Calculated properties

crystal; symmetry; functional; result
BaCoN; Pnma; r2SCAN; "mean Ba Bader volume 27.1 Å3; mean Co Bader volume 19.6 Å3; mean N Bader volume 15.4 Å3"
BaTa2Se6; P-31m; r2SCAN+rVV10; "mean Ba Bader volume 29.3 Å3; mean Ta Bader volume 13.4 Å3; mean Se Bader volume 34.7 Å3"
Al₁₀Si₂O₁₉; Pm; r2SCAN; "mean Al Bader volume 3.4 Å3; mean Si Bader volume 2.9 Å3; mean O Bader volume 15.5 Å3"
Np₂AsH₂Se; P3̄m1; r2SCAN; "mean Np Bader volume 19.6 Å3; mean As Bader volume 25.8 Å3; mean H Bader volume 6.7 Å3; mean Se Bader volume 26.0 Å3"
Ca2Ir3AgGe4; P-4m2; r2SCAN; "mean Ca Bader volume 13.4 Å3; mean Ir Bader volume 24.7 Å3; mean Ag Bader volume 18.8 Å3; mean Ge Bader volume 16.5 Å3"
Cu₃NiTi₈S₁₆; R3m; r2SCAN; "mean Cu Bader volume 13.2 Å3; mean Ni Bader volume 12.8 Å3; mean Ti Bader volume 9.1 Å3; mean S Bader volume 23.0 Å3"
Ca₄ScGa₅; P4/mmm; r2SCAN; "mean Ca Bader volume 14.7 Å3; mean Sc Bader volume 12.7 Å3; mean Ga Bader volume 31.7 Å3"
C₂H₉GaN₂; Cc; r2SCAN+rVV10; "mean N Bader volume 11.4 Å3; mean H Bader volume 7.7 Å3; mean Ga Bader volume 13.8 Å3; mean C Bader volume 9.3 Å3"
NaAg₂PO₄; I4̄2m; r2SCAN; "mean Na Bader volume 8.9 Å3; mean Ag Bader volume 18.7 Å3; mean P Bader volume 2.9 Å3; mean O Bader volume 14.3 Å3"
LiLaEuS3; C2/m; r2SCAN; "mean Li Bader volume 4.0 Å3; mean La Bader volume 20.7 Å3; mean Eu Bader volume 20.6 Å3; mean S Bader volume 32.6 Å3"
ErOsB₂; Pnma; r2SCAN; "mean Er Bader volume 13.3 Å3; mean Os Bader volume 18.0 Å3; mean B Bader volume 8.7 Å3"
Hf₆RhSb₂; P6̄2m; r2SCAN; "mean Hf Bader volume 17.5 Å3; mean Rh Bader volume 25.0 Å3; mean Sb Bader volume 29.3 Å3"
In4Ti3Br12; Cm; r2SCAN+U+rVV10; "mean In Bader volume 33.1 Å3; mean Ti Bader volume 10.7 Å3; mean Br Bader volume 34.9 Å3"
Ca₂HfTiAs₄; P2/m; r2SCAN; "mean Ca Bader volume 13.6 Å3; mean Hf Bader volume 14.1 Å3; mean Ti Bader volume 10.9 Å3; mean As Bader volume 31.0 Å3"
Nb4AlC2S; P-6m2; r2SCAN; "mean Nb Bader volume 13.5 Å3; mean Al Bader volume 19.1 Å3; mean C Bader volume 11.3 Å3; mean S Bader volume 18.0 Å3"
Cs₂CuNiCl₆; I4/mmm; r2SCAN+U+rVV10; "mean Cs Bader volume 32.8 Å3; mean Cu Bader volume 11.6 Å3; mean Ni Bader volume 10.7 Å3; mean Cl Bader volume 26.5 Å3"